Simulation summary

Crystal	Symmetry	Case	Functional	Specific surface energy [J/m2]
Co2AgCu2Al5	Cm	(010) surface, 8.0 Å film	GGA-PBEsol	1.69